Simulation summary

[optB88-vdW//r²SCAN+rVV10] methyl-terminated amorphous SiO2 with residual OH (2.8 Si-CH3 and 1.4 OH per nm²), a model of SiOCH, reaction Co(CO)3(NO) → Co(CO)2(NO)* + CO, surface cell area 1.45 nm² (remark: r2SCAN+rVV10 missed its lab check on barriers; one patch of a glass that a learned potential made; the slab may have a lower form): transition-state energy relative to the adsorbed state = 1.43 eV, transition-state energy relative to the separated reactants = 0.80 eV
[rev-vdW-DF2//r²SCAN+rVV10] 2×1 reconstruction of the clean Si(001) surface, reaction SiH2Cl2(g) → SiH2Cl* + Cl* (dissociative adsorption; the two halves go to the two atoms of one dimer) at whichever two nearby dimer atoms give the lowest path (bare Si and bare Si), 2.36 nm² supercell (remark: r2SCAN+rVV10 missed its lab check on barriers): forward reaction barrier from the adsorbed state = 0.10 eV, transition-state energy relative to the separated reactants = -0.34 eV, Ea,rev = 1.82 eV, effective energy barrier (largest climb from any state to any later state on the path) = 0.10 eV